Calculated properties

M-phase (P21/c) Hf0.5Zr0.5O2 (111) film with 6 layers of metal ions and vacuum on both sides, Hf and Zr in alternate planes, bare, doped with 1 Si for Hf per 49 Å² cell, dopants in the outermost cation layer by r²SCAN+rVV10 (remark: not checked against measurements; includes a lasting rearrangement of the host) => Si incorporation energy with uptake of α-cristobalite SiO2 and release of monoclinic HfO2 0.250 eV per Si, change in vacuum-level offset upon doping (face nearer the dopants minus far face) 0.33 eV
a free-standing (101) film of 6 cation layers cut from tetragonal (P42/nmc) HfO2, indexed on a 3.6 × 3.6 × 5.2 Å cell, with 2 H2O taken up on each face, doped with 1 Si for Hf per 45 Å² cell, dopants in the middle layers by LDA on r²SCAN+rVV10 geometries (remark: not checked against measurements) => Si incorporation energy with uptake of α-cristobalite SiO2 and release of monoclinic HfO2 0.594 eV per Si